DFT results

Formula & Case & Theory & Remark & Pt-Si bond length (3 nearest Si atoms) [Å] & Pt–Si stretching force constant for the 3 nearest Si neighbors [eV/Å²] & Separation between platinum and its 4th closest neighboring silicon atom [Å] & Spring constant along the line from platinum to the 4th closest silicon atom [eV/Å²] \\
\hline
zincblende SiC & C-site Pt (PtC), charge state q = 0 & HSE06 & from a small supercell, whose images affect the defect strongly & 2.25 & 13.6 & 2.28 & 12.7 \\